formula  space group  functional  energy of mixing from SrBr2 and SrCl2 in the Pnma structure [meV/atom]
ordered SrBr0.25Cl1.75  Pm  TM  5.910